DFT results

compound, symmetry, functional, result
C10H10O12Zn2, P21/c, r²SCAN+rVV10, mean atoms-in-molecules (AIM) charge on Zn 1.42 e; mean atoms-in-molecules (AIM) charge on H 0.54 e; mean atoms-in-molecules (AIM) charge on C 0.70 e; mean atoms-in-molecules (AIM) charge on O -1.26 e
tetragonal TaSr2O4, "I4/mmm, No. 139", r²SCAN, G 66.7 GPa; modulus of elasticity 174 GPa; Poisson ratio (ν) 0.30; D_calc 6.85 g/cc; B 145 GPa; universal anisotropy 0.61
triclinic La2(HPO3)3·2H2O, "P-1, No. 2", r²SCAN, energy offset between the first and second valence bands 0.00 eV
tetragonal C24H20O4PRe, "I-4, No. 82", r²SCAN+rVV10, energy offset between the first and second valence bands 0.00 eV